formula, symmetry, case, theory, remark, result
Cd2Zn3STe4, R3m, +6.75% shear strain between [1-100] and [11-20], GGA-PBEsol, -, energy relative to the unstrained cell 7.554 meV/atom; shear stress 1.227 GPa
ScIrCoB2, I-4m2, -, r2SCAN+rVV10, -, calculated band gap 0.0 eV
Na2ZnSiSe4, I-4, at 2 GPa, rev-vdW-DF2+U, -, calculated smallest direct gap 2.214 eV
VNiAs, Pnma, -, r²SCAN, -, volume 13 Å³ per atom
Na3AlF6, I4/mmm, at 5 GPa, DD-PBE0, -, calculated band gap 12.0 eV
TaCoNiTi, F-43m, -, PET-OMat-S (machine-learned potential), -, longitudinal speed of sound in a polycrystal 4.370 km/s; transverse speed of sound in a polycrystal 1.248 km/s; elastic Debye temperature 176.0 K
RuCo3Ag, R3m, at 8 GPa, PBEsol+DMFT, -, largest lasting moment of a d shell in the paramagnet 1.054 μB; largest instantaneous moment of a d shell 1.692 μB; mass enhancement of the quasiparticles 2.419
Hf3Ti3CoSeS, P-6, +1.6% biaxial strain in the (0001) plane, r²SCAN, -, strain normal to the (0001) plane -1.370 %
TaOBr2I, C2/m, -, MACE-MPA-0+D3(BJ) (machine-learned potential), without LO-TO splitting, highest zone-center phonon 353 cm⁻¹
Mn3SnGe2, P6/mmm, -, PBEsol+DMFT, -, largest lasting moment of a d shell in the paramagnet 1.815 μB; largest instantaneous moment of a d shell 2.529 μB
CsCl-type IrAl, -, +1% uniaxial strain along [110], MS1, -, "energy relative to the unstrained cell 1.504 meV/atom; uniaxial stress, positive in tension 3.518 GPa"
Nb3HfO8, Pmmm, -, MACE-MPA-0 (machine-learned potential), -, shear modulus (Hill average) 71.75 GPa; Young's modulus (Hill average) 194.0 GPa; Poisson's ratio (Hill average) 0.352; longitudinal speed of sound in a polycrystal 6.939 km/s; transverse speed of sound in a polycrystal 3.318 km/s; elastic Debye temperature 479.6 K